magnesium cadmium telluride Mg₃CdTe₄ (P-43m, No. 215), substitutional carbon on the magnesium site, chemically ordered alloy by r²SCAN+rVV10 => local moment on the C atom (charge +1, in its PAW sphere) 0.14 μB, local moment on the C atom (charge -1, in its PAW sphere) 0.39 μB, local moment on the C atom (charge -3, in its PAW sphere) 0.38 μB